Compound	System	Theory	Remark	Lowest principal value of the migration dipole tensor, P_saddle − ⟨P_ground⟩ with the ground state averaged over its orientations (positive when it dilates the lattice) [eV]	Intermediate principal value of the saddle-point elastic dipole tensor relative to the orientation-averaged ground state (positive = expansive) [eV]	max. principal value of the migration dipole tensor, transition state minus orientational average of the ground state (> 0 for expansion) [eV]
quartz-type GeO2	interstitial chlorine (Cl_i) diffusion, path: the lowest for long-range travel along one line, charge +1	r²SCAN	not checked against measurements	-2.2	3.8	5.8